First-principles data

Crystal; Space group; System; Method; Result; lab value
hexagonal gallium phosphide(101̄0) surface; -; film 10.1 angstroms in thickness; GGA-PBE; electron affinity 3.80 eV; GaP (cubic, F-43m): electron affinity = 4 eV
ferroelectric lithium niobate; R3c; -; HSE06@PBE; theoretical band gap 5.45 eV; optical gap = 3.78 eV (ferroelectric, direct, optical absorption)
NaAuPb(110) surface; Fmmm; film 9.8 angstroms in thickness; r2SCAN+rVV10+SOC; work function 3.40 eV; -
MnP-type NiSi; Pnma; (100) surface, 5.1 Å film; GGA-PBEsol; density of states at the Fermi level 0.788 states/eV per atom; -
CuPt-ordered GaAs₀.₅Sb₀.₅(112̄0) surface; R3m; film 8.5 angstroms in thickness; PBE+D3(BJ); electron affinity 3.96 eV; -
InGaScSb3; I4mm; Cd substituting for In, 1 in 5; PET-MAD-S 1.6 (machine-learned potential); substitution energy 0.27 eV; -
Ca₂Mn₃O₈; C2/m; -; r²SCAN; formation energy -2.55 eV/atom; -
RhCo(112̄0) surface; R3̄m; film 5.3 angstroms in thickness; GGA-PBE; work function 4.50 eV; -
Sc₂AlN₃(110) surface; I4/mmm; film 4.4 angstroms in thickness; LDA; electron affinity 2.94 eV; -
ordered PdTe₁.₂₅Se₀.₇₅; P3m1; -; GGA-PBE; theoretical band gap 0.00 eV; -
AuAlC2N4; C2/m; -; PET-OMat-S (machine-learned potential); volume 12.3 Å³/atom; -
ordered Ga₀.₅Al₀.₅Sb; R3m; -; GGA-PBEsol; "lattice constant a 4.336 Å; lattice constant c 21.25 Å"; -